DFT results

Calculations on Al2CuZr4 (space group I4mm) with r²SCAN yield an imaginary part of the interband dielectric function at 0.5 eV of 83, an imaginary part of the interband dielectric function at 0.75 eV of 64, an imaginary part of the interband dielectric function at 1 eV of 47, an imaginary part of the interband dielectric function at 1.25 eV of 39, an imaginary part of the interband dielectric function at 1.5 eV of 26 and an imaginary part of the interband dielectric function at 2 eV of 17.

With r²SCAN, we obtain for CuAu6In2 (space group P42/mnm) an imaginary part of the interband dielectric function at 3 eV of 7.0 and an imaginary part of the interband dielectric function at 5 eV of 4.8.

With r²SCAN, we obtain for Al2NiCo (space group P4/mmm) an imaginary part of the interband dielectric function at 3 eV of 12 and an imaginary part of the interband dielectric function at 5 eV of 9.4.

Calculations on MgCa2 (space group P4/mmm) with r²SCAN yield an imaginary part of the interband dielectric function at 3 eV of 4.2 and an imaginary part of the interband dielectric function at 5 eV of 2.5.

With r²SCAN, we obtain for La3AcRu (space group C2/m) an imaginary part of the interband dielectric function at 3 eV of 11 and an imaginary part of the interband dielectric function at 5 eV of 5.5.

Calculations on Pt2Pd4Ni (space group Cmmm) with r²SCAN yield an imaginary part of the interband dielectric function at 0.5 eV of 149, an imaginary part of the interband dielectric function at 0.75 eV of 89, an imaginary part of the interband dielectric function at 1 eV of 57, an imaginary part of the interband dielectric function at 1.25 eV of 38, an imaginary part of the interband dielectric function at 1.5 eV of 30 and an imaginary part of the interband dielectric function at 2 eV of 19.

With r²SCAN, we obtain for Al14Co3Y2 (space group P63/mmc) an imaginary part of the interband dielectric function at 3 eV of 20 and an imaginary part of the interband dielectric function at 5 eV of 9.4.

With r2SCAN+U, we obtain for NiSr2AsO6 (space group Fm-3m) an imaginary part of the interband dielectric function at 3 eV of 0.05 and an imaginary part of the interband dielectric function at 5 eV of 1.1.

With r²SCAN, we obtain for BaIr2Al5 (space group Immm) an imaginary part of the interband dielectric function at 3 eV of 7.6 and an imaginary part of the interband dielectric function at 5 eV of 7.0.

With r²SCAN, we obtain for Co2CaSiP (space group I4mm) an imaginary part of the interband dielectric function at 0.5 eV of 51, an imaginary part of the interband dielectric function at 0.75 eV of 25, an imaginary part of the interband dielectric function at 1 eV of 19, an imaginary part of the interband dielectric function at 1.25 eV of 18, an imaginary part of the interband dielectric function at 1.5 eV of 19 and an imaginary part of the interband dielectric function at 2 eV of 12.

Calculations on PdMoZrHf (space group P4mm) with r²SCAN yield an imaginary part of the interband dielectric function at 3 eV of 19 and an imaginary part of the interband dielectric function at 5 eV of 11.

With r²SCAN, we obtain for GaNiTi (space group P63/mmc) an imaginary part of the interband dielectric function at 0.5 eV of 45, an imaginary part of the interband dielectric function at 0.75 eV of 29, an imaginary part of the interband dielectric function at 1 eV of 34, an imaginary part of the interband dielectric function at 1.25 eV of 27, an imaginary part of the interband dielectric function at 1.5 eV of 25 and an imaginary part of the interband dielectric function at 2 eV of 17.

Calculations on Sc3As2Se (space group Immm) with r²SCAN yield an imaginary part of the interband dielectric function at 3 eV of 11 and an imaginary part of the interband dielectric function at 5 eV of 8.8.

With r²SCAN, we obtain for Sc5RhPt2 (space group Pbam) an imaginary part of the interband dielectric function at 3 eV of 13 and an imaginary part of the interband dielectric function at 5 eV of 9.1.

With r²SCAN, we obtain for GaZnNi (space group Amm2) an imaginary part of the interband dielectric function at 3 eV of 13 and an imaginary part of the interband dielectric function at 5 eV of 8.7.

With r²SCAN, we obtain for Ni3CaGe2 (space group P6/mmm) an imaginary part of the interband dielectric function at 0.5 eV of 54, an imaginary part of the interband dielectric function at 0.75 eV of 34, an imaginary part of the interband dielectric function at 1 eV of 33, an imaginary part of the interband dielectric function at 1.25 eV of 22, an imaginary part of the interband dielectric function at 1.5 eV of 13 and an imaginary part of the interband dielectric function at 2 eV of 11.

Calculations on Fe2Nb (space group Fd-3m) with r²SCAN yield an imaginary part of the interband dielectric function at 3 eV of 18 and an imaginary part of the interband dielectric function at 5 eV of 11.

Calculations on NiSnS (space group P213) with r²SCAN yield an imaginary part of the interband dielectric function at 3 eV of 17 and an imaginary part of the interband dielectric function at 5 eV of 10.

With r²SCAN, we obtain for GaCuRhTi (space group F-43m) an imaginary part of the interband dielectric function at 3 eV of 19 and an imaginary part of the interband dielectric function at 5 eV of 9.8.

With r2SCAN+rVV10, we obtain for LaY2Bi3 (space group P-3m1) an imaginary part of the interband dielectric function at 3 eV of 13 and an imaginary part of the interband dielectric function at 5 eV of 9.0.

With r²SCAN, we obtain for AlPdTi4 (space group P4/mmm) an imaginary part of the interband dielectric function at 0.5 eV of 39, an imaginary part of the interband dielectric function at 0.75 eV of 32, an imaginary part of the interband dielectric function at 1 eV of 38, an imaginary part of the interband dielectric function at 1.25 eV of 36, an imaginary part of the interband dielectric function at 1.5 eV of 40 and an imaginary part of the interband dielectric function at 2 eV of 26.

With r²SCAN, we obtain for Y2In3Si2 (space group C2/m) an imaginary part of the interband dielectric function at 0.5 eV of 48, an imaginary part of the interband dielectric function at 0.75 eV of 46, an imaginary part of the interband dielectric function at 1 eV of 45, an imaginary part of the interband dielectric function at 1.25 eV of 38, an imaginary part of the interband dielectric function at 1.5 eV of 35 and an imaginary part of the interband dielectric function at 2 eV of 28.

With r2SCAN+U, we obtain for FeSrF6 (space group R-3m) an imaginary part of the interband dielectric function at 3 eV of 0.57 and an imaginary part of the interband dielectric function at 5 eV of 1.7.

Calculations on Ag3TeS (space group R-3) with r²SCAN yield an imaginary part of the interband dielectric function at 3 eV of 10 and an imaginary part of the interband dielectric function at 5 eV of 7.6.